[TASK] Mg_Ga near the a-Al2O3/a-InGa3Zn2O8 interface, interface 1, depth 0.3 Å into a-InGa3Zn2O8, 4 oxygen neighbors (remark: one site in one model; the glass itself may hold the carrier; the same calculation in HSE06 missed its lab check): (0/-1) charge transition level above the VBM of amorphous InGa3Zn2O8 = 0.17 eV